Relaxed structures from a DFT study of the reaction SiH3N(CH3)2* → N(CH3)2* + SiH3* on Ni-terminated δ-Ni2Si(100) (axes b < a < c) precovered with 5.7 CO per nm²

They can include metastable forms and reference structures, such as a clean host or a free molecule. Learned potentials proposed many of the starting structures, and made any amorphous part.

A slab (C6Ni48O6Si24), relaxed in rev-vdW-DF2 with the first 32 atoms held:
84
Lattice="10.2355 0 0 -0.551 10.2207 0 0 0 22.5" pbc="T T F"
Ni 0.311 1.679 6
Ni 7.85 4.234 6
Ni 5.154 6.789 6
Ni 2.457 9.344 6
Ni 4.737 0.949 6.646
Ni 2.041 3.504 6.646
Ni 9.58 6.059 6.646
Ni 6.883 8.614 6.646
Si 9.008 0.055 6.872
Si 6.311 2.61 6.872
Si 3.615 5.165 6.872
Si 0.918 7.72 6.872
Si 2.542 1.332 7.232
Si -0.155 3.887 7.232
Si 7.384 6.443 7.232
Si 4.687 8.998 7.232
Ni 8.507 2.226 7.459
Ni 5.81 4.782 7.459
Ni 3.114 7.337 7.459
Ni 0.417 9.892 7.459
Ni 6.777 0.401 8.104
Ni 4.081 2.956 8.104
Ni 1.384 5.511 8.104
Ni 8.923 8.067 8.104
Ni 0.762 2.154 8.508
Ni 8.3 4.709 8.508
Ni 5.604 7.264 8.508
Ni 2.907 9.819 8.508
Ni 9.268 0.329 9.154
Ni 6.571 2.884 9.154
Ni 3.874 5.439 9.154
Ni 1.178 7.994 9.154
Si 4.998 1.233 9.32
Si 2.311 3.779 9.32
Si 9.848 6.34 9.301
Si 7.149 8.898 9.301
Si 8.758 2.48 9.735
Si 3.354 7.602 9.735
Si 0.649 10.137 9.745
Si 6.042 5.026 9.795
Ni 2.764 1.567 9.907
Ni 0.103 4.152 9.895
Ni 7.631 6.703 9.892
Ni 4.938 9.269 9.895
Ni 4.485 3.383 10.515
Ni 7.242 0.938 10.677
Ni 1.895 6.005 10.677
Ni 9.393 8.563 10.665
Ni 0.246 1.6 11.082
Ni 7.87 4.157 11.08
Ni 5.076 6.804 11.08
Ni 2.382 9.275 11.082
Ni 4.673 0.882 11.529
Ni 1.978 3.436 11.529
Ni 9.53 6.005 11.497
Ni 6.832 8.562 11.497
Si 0.824 7.611 12.143
Si 8.353 10.175 12.143
Si 2.489 1.277 12.21
Si 6.212 2.507 12.209
Si -0.206 3.813 12.163
Ni 5.749 4.717 12.219
Si 3.518 5.06 12.209
Si 7.314 6.369 12.171
Si 4.616 8.943 12.163
Ni 8.481 2.181 12.633
Ni 3.07 7.309 12.633
Ni 0.369 9.841 12.598
Ni 4.009 2.881 12.858
Ni 6.669 0.28 13.002
Ni 1.269 5.397 13.002
Ni 8.808 7.945 12.986
C 0.542 10.024 14.349
C 8.704 2.376 14.379
C 3.252 7.542 14.379
C 6.529 0.001 14.745
C 0.997 5.242 14.745
C 8.576 7.701 14.725
O 8.852 2.483 15.515
O 3.351 7.695 15.515
O 0.646 10.134 15.49
O 8.412 7.528 15.85
O 0.809 5.138 15.875
O 5.885 10.028 15.875
